First-principles data

formula; space group; case; method; ¹³C hyperfine tensor eigenvalue with the smallest absolute value [MHz]; intermediate-magnitude principal value of the ¹³C hyperfine tensor [MHz]; ¹³C hyperfine principal value Azz (largest in magnitude) [MHz]; core spin-polarisation contribution to the ¹³C Fermi contact term [MHz]
3C-CSi; F-43m; point defect Pt_Si, 3C polytype, charge -1, spin 3/2, about Td symmetry, nucleus: C with 3 Si at 1.85 Å and 1 Pt at 2.07 Å, 2.07 Å from the atom with the most spin, mean of 4 alike; HSE06; 1.41; 1.41; 20.6; -9.18
cubic diamond (C); -; point defect Hf_C, charge -1, spin 1/2, about D2d symmetry, nucleus: C with 4 C at 1.54 to 1.55 Å, 4.37 Å from the atom with the most spin, mean of 8 alike; HSE06; 8.07; 8.15; 9.39; -0.17
alpha-Al2O3; -; C_O–Mg_Al pair, charge -1, spin 1, about C1 symmetry, nucleus: C with 3 Al at 1.90 to 2.07 Å and 1 Mg at 2.20 Å, part of the defect and with the most spin; HSE06; -50.3; 52.4; 59.9; -79.4